HfNb2C2 (R-3m); PET-MAD-S 1.6 (machine-learned potential); volume: 13.3 Å³ per atom
AgCuIn2Te4 (I-4), under an applied pressure of 4 GPa; PBEsol+D3; theoretical smallest direct gap: 0.327 eV
half-Heusler IrSnTa; GGA-PBEsol; elastic constant C44: 86.49 GPa; Poisson's ratio (Hill average): 0.322; longitudinal speed of sound in a polycrystal: 4.683 km/s; transverse speed of sound in a polycrystal: 2.401 km/s; elastic Debye temperature: 297.2 K
BaPbS2 (Pm); r²SCAN; formation energy: -1.57 eV per atom